Simulation summary

Formula, Symmetry, Functional, Formation energy [eV atom⁻¹]
orthorhombic PdK6Te2, Immm, r²SCAN+rVV10, -0.7